Calculated properties

With rev-vdW-DF2, we obtain for the band of the antisymmetric C-H stretch of CH3 bonded to Mo (one mode per cell) at the reacting site after the step O-MoCl4* + AlMe3 → O-MoMeCl3* + AlMe2Cl (earlier: MoCl5 binds at O-H and loses Cl as HCl) on SiO₂(101) (α-cristobalite, 4.9 single silanols/nm²) (computational cell 1.6 nm² in area) (remark: such values missed their lab check in r2SCAN+rVV10; the product may have lower forms) a harmonic wavenumber of 3069 cm-1.
With DFT (PBEsol), we obtain for the band of the antisymmetric N-H stretch of weakly hydrogen-bonded NH2 bonded to Si (one mode per cell) at the reacting site after the step N-H* + Hf(NMe2)4 → N-Hf(NMe2)3* + HNMe2 on β-Si₃N₄(0001) with surface densities of 6.0 nm⁻² for NH₂ and 6.0 nm⁻² for NH (computational cell 1.5 nm² in area) (remark: such values missed their lab check in r2SCAN+rVV10; the product may have lower forms) a harmonic wavenumber of 3503 cm-1.
Calculations on the band of the N-N stretch of NH2 bonded to Mo and N (mixed with the wag of NH2 bonded to Mo and N; one mode per cell) at the reacting site after the step N2H4 → NHNH2* + H* (N2H4 dissociates at a bond to H) on Mo(110) with a (2×1) half-layer of O in threefold hollows (computational cell 1.1 nm² in area) with rev-vdW-DF2 (remark: such values missed their lab check in r2SCAN+rVV10; the product may have lower forms) yield a harmonic wavenumber of 974 cm-1.
Calculations on O on F's site next to O on F's site in CaF2 [Fm-3m] (charge 0, D2h symmetry, local vibrational mode: the highest of 3, mainly a stretch of O-O) with RPBE at r2SCAN's lattice yield a harmonic wavenumber of 782 cm-1.
With rev-vdW-DF2, we obtain for the band of the rock of CH3 bonded to N (the 2nd highest in wavenumber of 3 such; one mode per cell) at the reacting site after the step SiMe3(NMe2) → SiMe3* + NMe2* on Ga₂O₃(010) (β phase, clean surface) (computational cell 1.4 nm² in area) (remark: such values missed their lab check in r2SCAN+rVV10; the product may have lower forms) a harmonic wavenumber of 1153 cm-1.
With DFT (PBEsol), we obtain for the band of the symmetric C-H stretch of CH3 bonded to Si (3 modes per cell) at the reacting site before the step O-SiMe3* + Al2Me6 → O-Al2Me5* + SiMe4 (earlier: SiMe3(NMe2) binds at O-H and loses NMe2 as HNMe2) on hydroxylated (0001) surface of α-Al₂O₃ at a bridging OH coverage of 15.3 nm⁻² (computational cell 1.4 nm² in area) (remark: such values missed their lab check in r2SCAN+rVV10) a harmonic wavenumber (intensity-weighted mean) of 2936 cm-1.
With r2SCAN+rVV10, we obtain for the band of the symmetric N-C stretch of CH3 bonded to N (mixed with the rock of CH3 bonded to N; 3 modes per cell) at the reacting site after the step Si-H* + Hf(NMe2)4 → Si-Hf(NMe2)3* + HNMe2 on 4H-SiC(0001):H (1 H per top Si) (computational cell 1.0 nm² in area) (remark: the product may have lower forms) a harmonic wavenumber (intensity-weighted mean) of 964 cm-1 and a harmonic wavenumber with D in place of H of 832 cm-1.
Calculations on the band of the Al-Mo stretch of Mo bonded to four Al and four Cl (mixed with the motion of the slab's own bonds; Al-Cl stretch of Cl bonded to Al and Mo; one mode per cell) at the reacting site after the step MoCl5 → MoCl4* + Cl* on uncovered (111) face of aluminum (computational cell 1.1 nm² in area) with r2SCAN+rVV10 (remark: such values missed their lab check in r2SCAN+rVV10; the product may have lower forms) yield a harmonic wavenumber of 337 cm-1.